First-principles data

Calculations on ScPd$_6$Zn$_5$ (space group #65) with r2SCAN yield a ρ × λ (worst axis) of 21.9 ×10⁻¹⁶ Ω m².
Calculations on Ru$_2$HfSb (space group #123) with r2SCAN yield a ρ × λ (worst axis) of 36.9 ×10⁻¹⁶ Ω m².
With r2SCAN, we obtain for Sc$_2$CuZn$_{16}$ (space group #160) a ρ × λ (worst axis) of 20.6 ×10⁻¹⁶ Ω m².
With r2SCAN, we obtain for Ni$_8$Ga (space group #139) a ρ × λ (worst axis) of 7.47 ×10⁻¹⁶ Ω m² and a degree of spin polarization of the current of 48 %.